DFT results

Compound & Symmetry & Method & Net magnetic moment [μB per atom] \\
\hline
Nb2PdS6 & C2/m & r2SCAN+rVV10 & 0.0 \\
Nb2 Se9 & No. 2 & r2SCAN+rVV10 & 0.0 \\
La1 Mg3 Sb3 & No. 148 & r2SCAN+rVV10 & 0.0 \\
Co3Ni2Pt & C2 & DFT-r2SCAN & 1.3 \\